Simulation summary

r2SCAN+rVV10 predicts that B2 Ge2 H12 N2 (No. 14) (at 1 GPa) has a hole conductivity effective mass (directional harmonic mean) of 1.323 m_0.